| compound | space group | system | method | remark | result | measured |
|---|---|---|---|---|---|---|
| rhombohedral barium bismuthate | - | Zr$_{\mathrm{Bi}}$ defect (site 1 of 2), site fraction 1/8 | HSE | - | calculated largest energy gap near the Fermi level 0.287 eV; calculated highest occupied to lowest unoccupied eigenvalue gap 0.000 eV | - |
| scheelite-type zirconium silicate | - | - | GW (G0W0 from r2SCAN) | - | calculated largest energy gap near the Fermi level 6.366 eV; calculated highest occupied to lowest unoccupied eigenvalue gap 6.366 eV | ZrSiO4 (phase not stated): band gap = 6.5 eV |
| double perovskite Sr2AlTaO6 | Fm-3m | Nb substituting for Ta, 1 in 4 | MS0 | - | calculated largest energy gap near the Fermi level 3.754 eV; calculated highest occupied to lowest unoccupied eigenvalue gap 3.754 eV | - |
| lithium lanthanum iron oxide LiLa$_{2}$FeO$_{6}$ | R-3 | Au$_{\mathrm{Li}}$ defect, site fraction 1/4 | HSE | not the ground state; doubtful | calculated largest energy gap near the Fermi level 1.781 eV | - |
| orthorhombic lanthanum disulfide | - | O$_{\mathrm{S}}$ defect (site 2 of 3), site fraction 1/32 | GGA-PBEsol | - | calculated largest energy gap near the Fermi level 0.429 eV; calculated highest occupied to lowest unoccupied eigenvalue gap 0.429 eV | - |
| Pb$_{5}$CdSe$_{3}$Te$_{3}$ | P1 | neutral Cd$_{\mathrm{Te}}$ defect (next to 6 Pb), supercell size: 24 atoms | LDA | - | calculated largest energy gap near the Fermi level 0.297 eV; calculated highest occupied to lowest unoccupied eigenvalue gap 0.000 eV | - |
| Cd$_{4}$ZnS$_{4}$Se | Imm2 | Hg$_{\mathrm{Cd}}$ defect (site 4 of 4), site fraction 1/12 | HSE | - | calculated largest energy gap near the Fermi level 1.849 eV; calculated highest occupied to lowest unoccupied eigenvalue gap 1.849 eV | - |
| Ga$_{3}$Al$_{4}$BN$_{8}$ | Cm | neutral B$_{\mathrm{i}}$ defect, supercell size: 48 atoms | HSE | - | calculated largest energy gap near the Fermi level 1.620 eV; calculated highest occupied to lowest unoccupied eigenvalue gap 1.433 eV; cell spin magnetic moment 1 Bohr magnetons; maximum atom-resolved spin moment 0.195 Bohr magnetons | - |
| zinc germanate | I4$_{1}$/amd | Si$_{\mathrm{Ge}}$ defect, site fraction 1/4 | r²SCAN | - | calculated largest energy gap near the Fermi level 2.336 eV; calculated highest occupied to lowest unoccupied eigenvalue gap 2.336 eV | undoped Zn2GeO4 (R-3): band gap = 4.68 eV |
| SrZnB2O5 | C2 | neutral Zn interstitial, 27-atom cell | HSE | - | calculated largest energy gap near the Fermi level 4.028 eV; calculated highest occupied to lowest unoccupied eigenvalue gap 4.028 eV | - |
| InGa5Al2N8 | C222 | P substituting for N (next to 1 Al, 2 Ga and 1 In), 1 in 16 | HSE | - | calculated largest energy gap near the Fermi level 2.258 eV; calculated highest occupied to lowest unoccupied eigenvalue gap 2.258 eV | - |
| Pb6SnSe2Te5 | I4mm | As substituting for Te (site 1 of 5), 20% As | HSE | - | calculated largest energy gap near the Fermi level 0.544 eV; calculated highest occupied to lowest unoccupied eigenvalue gap 0.000 eV | - |